According to r2SCAN, a Nb substitutional on Zr in ZrHfSbAs (P63mc, no. 186) (substitution level 1/8) has a substitution energy of 1.57 eV.

According to r2SCAN+SOC, the (11-20) face of ZnSnSbBi (R3m, no. 160) (4.5 Å slab) (remark: doubtful: it includes the strain energy of another functional's geometry) has a surface energy of 0.36 J/m2.